First-principles data

r2SCAN's bands fitted to HSE06's (with spin-orbit coupling) predicts that PdSeS in P212121 has an Eg of the adopted band structure in HSE06 with spin-orbit interaction of 0.83 eV.

r2SCAN's bands fitted to HSE06's (with spin-orbit coupling) predicts that Cu2CdGeTe2S2 in No. 5 (temperature: 600, bands: hse06, carriers: holes, doping: 19) has an Eg of the adopted band structure in HSE06 with spin-orbit interaction of 1.02 eV.